Q: What does PET-OMat-S (machine-learned potential) give for NiZnAs (space group #31)?
A: The lowest zone-center optical phonon frequency (negative if imaginary) is 54.89 cm-1.

Task: estimate the PBEsol result for Sr₂TiPt₄Ga₃ (space group #115).
Answer: volume 19.2 A^3/atom

Q: What does PBEsol give for Pb₃Hg₂S₄Te (space group #44) (remark: doubtful: it relaxed to a cell whose proportions differ from the given one's by over 8%)?
A: The orientationally averaged effective hole mass (harmonic average) is 1.571 m0.

Q: What does PBEsol+DMFT give for Ca₂MnBiO₆ (space group #12) (-1.6% uniaxial strain along [010])?
A: The max. long-lived d moment (PM state) is 3.140 μB and the largest instantaneous d-electron local moment is 3.341 μB.

Task: estimate the EAM (force field) result for WTiCo8Al2 (space group P3m1) (remark: without LO-TO splitting).
Answer: highest-frequency Γ mode without LO–TO splitting 398 cm-1

Task: estimate the PBEsol result for Mo₃Mn₅ (space group #123).
Answer: density ρ 9.306 g/cm³, mean NN distance 2.519 Å, lattice parameter a 2.963 Å, lattice constant c 11.43 Å and mean first-shell distance ⟨R⟩ for the Mn site 2.681 Å

Q: What does r2SCAN give for RbRuS₂ (space group #15) (at 3 GPa)?
A: The calculated bandgap is 0.00 eV.

Q: What does r2SCAN+D3(BJ) give for 1T-titanium(IV) selenide (-0.75% uniaxial strain along [1-100])?
A: The DOS within ~0.2 eV of E_F is 0.225 states/eV per atom, the Fermi velocity averaged over the Fermi surface is 3.355 10⁵ m/s, the ΔE vs. the undeformed cell is 0.529 meV/atom and the uniaxial normal stress (compression negative) is -0.869 GPa.